| compound | space group | system | functional | magnetization M [μB per atom] |
|---|---|---|---|---|
| Ti2TaWCo8 | No. 160 | under biaxial strain of +2% in the (0001) plane | GGA-PBE | 0.3 |
| CoPtPdAg | No. 47 | - | LDA | 0.6 |
| Pb2CrReO6 | No. 225 | - | r²SCAN | 0.3 |
| Tl2Pb2FeO6 | I4/mmm | - | GGA-PBE | 0.3 |